## 2H-MoS2 (P63/mmc) with Os on 4.17% of the Mo sites (7.7×10²⁰ cm⁻³), bulk layered crystal, periodic array of neutral dopants, at the undoped r2SCAN+rVV10 lattice, site symmetry mm2, no spin-orbit coupling
TASK on r²SCAN+rVV10 geometries results
remark: not checked against measurements
shift on doping of the lowest level into which the valence band edge splits: -0.076 eV
spectral weight of the lowest level into which the valence band edge splits: 87 %
shift on doping of the second-lowest level into which the valence band edge splits: 0.219 eV
spectral weight of the second-lowest level into which the valence band edge splits: 10 %

## Si:Be (Fd-3m, 3.12 at.% substitutional, N_Be = 1.5×10²¹ cm⁻³), periodic array of neutral dopants, at the undoped r2SCAN lattice, no spin-orbit coupling
DFT-r2SCAN results
remark: not checked against measurements
shift on doping of the lowest level into which the valence band edge splits: -0.811 eV
spectral weight of the lowest level into which the valence band edge splits: 8 %
shift on doping of the second-lowest level into which the valence band edge splits: 0.332 eV
spectral weight of the second-lowest level into which the valence band edge splits: 91 %

## SiC (polytype 4H, P63mc) with 7.6×10²⁰ cm⁻³ of Tl impurities at 1.56% occupancy of the C sublattice, periodic array of neutral dopants, site beside 4 Si (hexagonal), at the undoped r2SCAN lattice, site symmetry 3m, no spin-orbit coupling
DFT-r2SCAN results
remark: not checked against measurements; another form is close in energy, and other methods may prefer it
shift on doping of the lowest level into which the valence band edge splits (majority spin): -0.119 eV
spectral weight of the lowest level into which the valence band edge splits (majority spin): 86 %
shift on doping of the second-lowest level into which the valence band edge splits (majority spin): 1.523 eV
spectral weight of the second-lowest level into which the valence band edge splits (majority spin): 9 %

## heavily cadmium-doped BP (F-43m, 2.7×10²¹ dopant atoms/cm³ on 6.25% of the boron sites), periodic array of neutral dopants, at the undoped r2SCAN lattice, no spin-orbit coupling
DFT-r2SCAN results
remark: not checked against measurements; its carriers are neither clearly free nor bound; the valence band edge is ill-defined
shift on doping of the lowest level into which the valence band edge splits: -1.083 eV
spectral weight of the lowest level into which the valence band edge splits: 33 %
shift on doping of the second-lowest level into which the valence band edge splits: 0.709 eV
spectral weight of the second-lowest level into which the valence band edge splits: 59 %

## hexagonal MoTe$_{2}$ (2H, P63/mmc) with 6.25% O occupancy of the Te site (1.6×10²¹ O atoms/cm³), bulk layered crystal, periodic array of neutral dopants, at the undoped r2SCAN+rVV10 lattice, no spin-orbit coupling
HSE06 on r²SCAN+rVV10 geometries results
remark: not checked against measurements
shift on doping of the lowest level into which the valence band edge splits: -0.479 eV
spectral weight of the lowest level into which the valence band edge splits: 26 %
shift on doping of the second-lowest level into which the valence band edge splits: 0.326 eV
spectral weight of the second-lowest level into which the valence band edge splits: 62 %

## heavily germanium-doped AlP (F-43m, 1.5×10²¹ dopant atoms/cm³ on 6.25% of the phosphorus sites), periodic array of neutral dopants, at the undoped r2SCAN lattice, no spin-orbit coupling
LAK on r²SCAN geometries results
remark: not checked against measurements; its carriers are neither clearly free nor bound; the valence band edge is ill-defined
shift on doping of the lowest level into which the valence band edge splits: -0.368 eV
spectral weight of the lowest level into which the valence band edge splits: 37 %
shift on doping of the second-lowest level into which the valence band edge splits: 0.498 eV
spectral weight of the second-lowest level into which the valence band edge splits: 61 %

## F-doped In$_{2}$O$_{3}$ (Ia-3, 4.8×10²⁰ cm⁻³, 1.04% of O sites substituted), periodic array of neutral dopants, at the undoped r2SCAN lattice, no spin-orbit coupling
TASK on r²SCAN geometries results
remark: not checked against measurements
shift on doping of the lowest level into which the valence band edge splits: -0.151 eV
spectral weight of the lowest level into which the valence band edge splits: 8 %
shift on doping of the second-lowest level into which the valence band edge splits: -0.004 eV
spectral weight of the second-lowest level into which the valence band edge splits: 90 %

## P-doped γ-InSe (space group R3m), 3.12% P on the Se sublattice, 5.3×10²⁰ cm⁻³, bulk layered crystal, periodic array of neutral dopants, site beside 3 In (in its layer's lower half, along z), at the undoped r2SCAN+rVV10 lattice, site symmetry 3m, no spin-orbit coupling
HSE06 on r²SCAN+rVV10 geometries results
remark: not checked against measurements; another form is close in energy, and other methods may prefer it
shift on doping of the lowest level into which the valence band edge splits: -0.518 eV
spectral weight of the lowest level into which the valence band edge splits: 10 %
shift on doping of the second-lowest level into which the valence band edge splits: 0.192 eV
spectral weight of the second-lowest level into which the valence band edge splits: 89 %

## InGaZnO4 (R3m) with Ge on 25% of the Zn sites (3.1×10²¹ cm⁻³), crystal with Ga and Zn in separate layers, periodic array of neutral dopants, at the undoped r2SCAN lattice, site symmetry m, no spin-orbit coupling
LAK on r²SCAN geometries results
remark: not checked against measurements; the host is distorted throughout the cell; the valence band edge is ill-defined
shift on doping of the lowest level into which the valence band edge splits: -1.256 eV
spectral weight of the lowest level into which the valence band edge splits: 9 %
shift on doping of the second-lowest level into which the valence band edge splits: -0.401 eV
spectral weight of the second-lowest level into which the valence band edge splits: 11 %
shift on doping of the third-lowest level into which the valence band edge splits: 0.035 eV
spectral weight of the third-lowest level into which the valence band edge splits: 10 %

## ZnO (P63mc) with Hf on 6.25% of the Zn sites (2.6×10²¹ cm⁻³), periodic array of neutral dopants, at the undoped r2SCAN lattice, site symmetry 3m, no spin-orbit coupling
LAK on r²SCAN geometries results
remark: not checked against measurements; another form is close in energy, and other methods may prefer it
shift on doping of the lowest level into which the valence band edge splits: -0.560 eV
spectral weight of the lowest level into which the valence band edge splits: 8 %
shift on doping of the second-lowest level into which the valence band edge splits: 0.009 eV
spectral weight of the second-lowest level into which the valence band edge splits: 63 %

## SrTiO$_{3}$ in the cubic Pm-3m structure with 3.7% of the Ti atoms replaced by Nb (6.2×10²⁰ cm⁻³), periodic array of neutral dopants, at the undoped r2SCAN lattice, no spin-orbit coupling
TASK on r²SCAN geometries results
remark: not checked against measurements; forms that distort the whole host were lower
shift on doping of the lowest level into which the valence band edge splits: -0.144 eV
spectral weight of the lowest level into which the valence band edge splits: 11 %
shift on doping of the second-lowest level into which the valence band edge splits: -0.035 eV
spectral weight of the second-lowest level into which the valence band edge splits: 89 %

## La-doped ZnO (P63mc, 1.39% of Zn sites substituted, 5.9×10²⁰ cm⁻³), periodic array of neutral dopants, at the undoped r2SCAN lattice, no spin-orbit coupling
TASK on r²SCAN geometries results
remark: not checked against measurements
shift on doping of the lowest level into which the valence band edge splits: -0.257 eV
spectral weight of the lowest level into which the valence band edge splits: 10 %
shift on doping of the second-lowest level into which the valence band edge splits: 0.026 eV
spectral weight of the second-lowest level into which the valence band edge splits: 85 %